Calculated properties

[GW (G₀W₀@PBE)] ordered AlSe0.5S0.5 (space group No. 187), -1.5% equibiaxial strain in (0001): theoretical direct gap E_g,dir = 3.268 eV
[DFT (PBE)] MgCo3C2 (space group No. 181): atomic volume = 9.5 A^3/atom